DFT results

MgZrS3 [P21/m, no. 11]
functional: r2SCAN + spin-orbit coupling
valence-band spin-splitting energy: 0.00 meV
spin-splitting coefficient αVB: 0.00 eV Å
conduction-electron spin splitting: 0.00 meV
CB spin-splitting coefficient α: 0.00 eV Å

MgIn2SnBr6 [R3]
functional: r2SCAN + spin-orbit coupling
valence-band spin-splitting energy: 32 meV
conduction-electron spin splitting: 0.00 meV
CB spin-splitting coefficient α: 0.09 eV Å